Simulation summary

Ru<sub>2</sub>Al<sub>3</sub> [I4/mmm], O<sub>i</sub> diffusion by RPBE on rescaled r2SCAN geometries (remark: not checked against measurements) → migration barrier for diffusion within the (001) plane (without zero-point energy) 0.42 eV, migration barrier for diffusion within the (001) plane (with zero-point energy from r2SCAN) 0.38 eV
amorphous InGaZnO<sub>4</sub> with a low mass density of 5.53 g cm⁻³, Ga atom (bonded to 4 O at 1.81 to 1.89 Å), defect-free, quenched sample 7 by LAK on r2SCAN geometries (remark: such values missed their lab check; a learned potential made the glass) → quadrupole coupling C_Q of ⁷¹Ga -13.7 MHz
low-cristobalite SiO<sub>2</sub>(101) with 4.9 single silanol groups per square nanometre, reaction O-SiMe2(NMe2)* + O → O-SiMe(NMe2)(CH2)* + OH (hydrogen abstraction by a radical; following O-H* + SiMe2(NMe2)2 → O-SiMe2(NMe2)* + HNMe2; the grafted Si is bonded to one O of the surface), 1.63 nm² cell by r2SCAN+rVV10 → zero-point correction to the reaction energy (from the separated reactants to the separated products) -0.12 eV
c-In<sub>2</sub>O<sub>3</sub>, Mn<sub>In</sub> defect, charge 0, spin 2, on the In site with 6 O at a mean 2.19 Å, about C2 symmetry, nucleus: In with 6 O at 2.16 to 2.24 Å, 3.75 Å from the atom with the most spin, mean of 2 alike by HSE06 (remark: the isotropic part lacks core polarization) → isotropic ¹¹⁵In hyperfine coupling a 10.5 MHz, axial ¹¹⁵In hyperfine coupling b (A∥ = a + 2b) 0.52 MHz
GaAs [P63mc], I3 (T2) stacking fault on (0001) by LDA on r2SCAN geometries (remark: not checked against measurements) → fault energy -58.7 mJ/m²
hydroxyl-terminated α-Al<sub>2</sub>O<sub>3</sub>(0001) (15.3 μ-OH/nm²), band of the O-H stretch of hydrogen-bonded OH bonded to two Al (the higher in wavenumber of 2 such; one mode per cell) at the reacting site after the step O-H* + Hf(OMe)4 → O-Hf(OMe)3* + MeOH, 1.4 nm² cell by r2SCAN+rVV10 (remark: such values missed their lab check in r2SCAN+rVV10; the product may have lower forms) → harmonic wavenumber 3454 cm-1, harmonic wavenumber with D in place of H 2518 cm-1
gas-phase reaction BiH2(NHtBu) → BiH2(NH2) + Me2C=CH2 by ωB97M(2)//PBE0-D3(BJ) (remark: not checked against measurements) → activation enthalpy at 298 K (one step) 259.3 kJ/mol
clean Ru(0001), surface Ru atom (bonded to H and 9 Ru; level with the adsorbate-free surface's top heavy atom; one of 2 alike) beside the adsorbed product of the step Me* → CH2* + H* (earlier: Me is adsorbed alone), coverage 0.99 per nm² by RPBE ΔSCF on r2SCAN+rVV10 geometries (remark: the product may have lower forms) → core-level Ru 3d5/2 binding energy (from the Fermi level, calibrated to one measured line) 279.71 eV, core-level Ru 3d5/2 binding-energy shift (relative to the substrate's own line) -0.29 eV
unsupported 6-cation-layer (001) slab cleaved from ferroelectric o-ZrO<sub>2</sub> (Pca21), polar axis c, 1×2 cell, with 1 × (F⁻ added on the positive face and O replaced by F on the negative face) per 53 Å² cell by r2SCAN+rVV10 (remark: not checked against measurements; the k-mesh can miss a band edge) → electron affinity (from the bulk band edge, polarization's positive face) 3.85 eV, electron affinity (from the bulk band edge, polarization's negative face) 3.39 eV
TaN [Fm-3m], O randomly substituted for N, 12.0 per 100 lattice sites, or 24% of the N sites, atoms at rest, averaged over directions by PBEsol + Kubo-Greenwood (remark: not checked against measurements; the perfect host distorts too; part may come from the host's own distortion; the lattice partly rebuilt itself on relaxing; a cell changed shape, which a film might not allow) → residual resistivity 183 μΩ cm, residual resistivity per defect concentration 15 μΩ cm per % of sites
oxygen vacancy in Pt(111)/a-HfO<sub>2</sub>/Pt(111) stack, 3.5 Å from the electrode's outer plane at interface 1, in the amorphous HfO2, at a site bonded to 3 Hf, 9.9×10¹³ per cm² by GGA-PBEsol (remark: one site in one model; includes another atom's leaving its site; only its sign was checked against measurements) → shift of the electron barrier (positive if the effective work function rises) -0.38 eV
3C-SiC [F-43m], Cr on C's site, charge +1, 3 unpaired electrons, Cr relaxed off the site, like an interstitial beside a vacancy by PBEsol (partly with r2SCAN force constants) + T-matrix (remark: not checked against measurements; the defect's scattering is probably a little low; a weak resonance can come from the cell's size; leaves out scattering by the defect's spin or reorientation) → resonant phonon-scattering frequency 2.9 THz
the reaction Ti(N(CH3)2)2Cl2* + SiCl3* → Ti(N(CH3)2)2Cl* + SiCl4* on Si-terminated C54-TiSi2(111) by harmonic transition-state theory on optB88-vdW//rev-vdW-DF2 (remark: the same calculation in rev-vdW-DF2 missed its lab check on barriers; further bonds break past the saddle) → log10 of the forward rate constant in s⁻¹ (200 °C, per site at unit coverages) -2.9, log10 of the forward rate constant in s⁻¹ (300 °C, per site at unit coverages) 0.0, log10 of the forward rate constant in s⁻¹ (400 °C, per site at unit coverages) 2.1, log10 of the backward rate constant in s⁻¹ (300 °C, per site at unit coverages) 9.6
CuAu-ordered Ga<sub>0.5</sub>Al<sub>0.5</sub>As, Ba<sub>Ga</sub> defect, an ordered alloy by DD-RSH-CAM → distance from the Ba atom to its nearest neighbour, As (charge +1) 2.89 Å, displacement of the Ba atom from the lattice site (charge +1) 1.06 Å, distance from the Ba atom to its nearest neighbour, As (charge 0) 2.94 Å, displacement of the Ba atom from the lattice site (charge 0) 0.88 Å, distance from the Ba atom to its nearest neighbour, As (charge -1) 2.98 Å, displacement of the Ba atom from the lattice site (charge -1) 0.68 Å
a-InGaZnO (In:Ga:Zn = 1:4:1), O atom (bonded to 2 Ga and 1 Zn; 2.72 Å from the defect) at interstitial H (charge -1; as H on metal; nearest metals Ga at 1.5 Å, Zn at 1.7 Å, Ga at 2.9 Å, Ga at 3.3 Å and Ga at 3.4 Å) by HSE06 on r2SCAN geometries (remark: such values missed their lab check; a learned potential made the glass; usually not the lowest form at this charge) → quadrupole coupling C_Q of ¹⁷O 5.57 MHz
gas-phase dissociative ionization e⁻ + GeEt3Cl → GeEt2Cl + C2H5⁺ + 2 e⁻ by PBE0-D3(BJ)//ωB97X-D3(BJ) (remark: not checked against measurements) → thermochemical threshold energy at 0 K 11.28 eV
clean Ge(100)-p(2×2) surface with asymmetric dimers, surface Ge atom (bonded to 3 Ge, and to F of the adsorbate; 0.5 Å below the adsorbate-free surface's top heavy atom; one of 2 alike) beside reacted F2 (split into 2 × F (on Ge)), coverage 0.78 per nm² by r2SCAN on r2SCAN+rVV10 geometries (remark: other products may be lower) → Bader charge of Ge (ground state) 0.65 e, Bader charge of Ge (with the core hole, counting its charge) 0.43 e, range of the initial-state Ge 3d5/2 shifts over the like atoms (highest less lowest) 0.17 eV
gas-phase formation of RhClF5 and AlCl2F from RhF6 and AlCl3 via ligand exchange by PW6B95-D3(BJ)//ωB97X-D3(BJ) (remark: not checked against measurements) → reaction enthalpy at 298 K -70.8 kJ/mol
gaseous pentacarbonyliron (Fe(CO)5), O atom (bonded to C; the higher in binding energy of 2 such; one of 2 alike), isolated molecule by RPBE ΔSCF on r2SCAN+rVV10 geometries → core-level O 1s binding energy (from the vacuum level, calibrated to one measured line) 540.11 eV, core-level O 1s binding-energy shift (relative to O bonded to 2 H in gaseous H2O) 0.21 eV
interstitial O in amorphous In-Ga oxide (In:Ga = 1:2), at a site where it rests at charge 0 as a peroxide ion, with O bonded to Ga at 2.01 Å, Ga at 2.10 Å, In at 2.45 Å, and O bonded to Ga at 1.94 Å, In at 2.33 Å, Fermi level at the conduction band minimum, against ½O2 by r²SCAN (remark: a learned potential made the glass; not checked against measurements, and a related check on crystals missed; a single hole may be bound too weakly; one site in one model) → formation energy (charge -1) 0.04 eV
gaseous VS, name: vanadium monosulfide by ωB97M-V//ωB97X-D3(BJ) (remark: a ground state's spin is unsure; spin-contaminated) → change in the anion's energy on relaxing from the neutral's geometry -0.05 eV
all-amorphous Al<sub>2</sub>O<sub>3</sub>-on-InGaZnO<sub>4</sub> stack, O atom (bonded to 3 Al at 1.77 to 1.80 Å; 2.7 Å from the defect's centre; 1.5 Å into the amorphous Al2O3 from the interface) at an O vacancy with added N (charge +1; 0.1 Å into the amorphous InGaZnO4 from the interface) in a stack by HSE06 ΔSCF (remark: atoms' shifts narrowly missed their lab check; one small model of the interface; includes a wider rearrangement of the stack; the band offset between the layers probably has the wrong sign) → core-level O 1s binding-energy shift (relative to the mean line inside the amorphous InGaZnO4 without the defect) 1.81 eV
N-substituted 4H-SiC (P63mc, 2.78% of Si atoms replaced, dopant density 1.3×10²¹ cm⁻³), periodic array of neutral dopants, site beside 4 C (quasi-cubic), at the undoped r2SCAN lattice, site symmetry m, no spin-orbit coupling by r²SCAN (remark: not checked against measurements; another form is close in energy, and other methods may prefer it) → magnetic moment per dopant 1 μB, magnetic moment on N 0.23 μB, magnetic moment on N's neighbors 0.27 μB
gaseous TaF2(OH), name: difluoro(hydroxo)tantalum by ωB97X-D3(BJ) → Ta-F distance (center to ligand) 1.855 Å, Ta-O distance 1.840 Å, F-Ta-F angle 120 degrees, F-Ta-O angle 120 degrees